Compound	Symmetry	System	Functional	Remark	Result
rhombohedral InCuGe$_{2}$O$_{6}$	R3	Cd on the Cu site (Cd$_{Cu}$), 1/4 substitution	GGA-PBEsol	-	electronic density of states near the Fermi level (within about 0.4 eV) 0.090 states/eV per atom
rhombohedral yttrium carbide (Y$_{5}$C)	R$\bar{3}$m	N on the C site (N$_{C}$), 1/4 substitution	GGA-PBEsol	-	electronic density of states near the Fermi level (within about 0.4 eV) 1.139 states/eV per atom
monoclinic tantalum molybdenum selenide (TaMo$_{3}$Se$_{8}$)	Pm	As on the Se site (As$_{Se}$) (site 7 of 8), with 12.5% arsenic	vdW-DF3-opt1	doubtful: the average over energy may be far from the value at the Fermi level itself, and can even change the other way	electronic density of states near the Fermi level (within about 0.4 eV) 0.423 states/eV per atom
BaGaGe	P-6m2	-	r²SCAN	-	electronic density of states near the Fermi level (within about 0.4 eV) 0.443 states/eV per atom
hexagonal W$_{3}$NbS$_{4}$Se$_{4}$	P$\bar{6}$m2	-	r2SCAN+rVV10	-	electronic density of states near the Fermi level (within about 0.4 eV) 0.227 states/eV per atom
tetragonal Mg-Hf-Pt compound MgHfPt$_{14}$	P4/mmm	-	HSE	-	electronic density of states near the Fermi level (within about 0.4 eV) 0.766 states/eV per atom
trigonal Sr-Ni-Pt compound Sr$_{6}$NiPt	P312	-	GGA-PBEsol	doubtful: the average over energy may be far from the value at the Fermi level itself, and can even change the other way	electronic density of states near the Fermi level (within about 0.4 eV) 0.632 states/eV per atom
tetragonal Ca-Ag-In compound Ca$_{2}$AgIn$_{8}$	P4/mmm	-	HISS	-	electronic density of states near the Fermi level (within about 0.4 eV) 0.354 states/eV per atom
La5Al2Sn	I4/mcm	neutral Al-on-Sn antisite, 32-atom cell	HISS	-	electronic density of states near the Fermi level (within about 0.4 eV) 0.757 states/eV per atom
CuZn15	P-6m2	Ga substituting for Zn (site 1 of 5), 1 in 45	r²SCAN	doubtful	electronic density of states near the Fermi level (within about 0.4 eV) 0.179 states/eV per atom
Cs2NaVI6	P-3m1	neutral Ar interstitial, 30-atom cell	MS-PBEl	doubtful: the cells may be in different spin or electronic states, so their differences needn't come from the stated change	electronic density of states near the Fermi level (within about 0.4 eV) 0.155 states/eV per atom
cubic Ta-Co-In compound TaCo$_{2}$In	Fm$\bar{3}$m	Sn on the In site (Sn$_{In}$), with 25% tin	LDA	-	electronic density of states near the Fermi level (within about 0.4 eV) 0.805 states/eV per atom; spin polarization near E$_{F}$ -23.40 %; total magnetization of the cell 6.655 μ_B; max. atomic spin moment m$_{s}$ 0.827 μ_B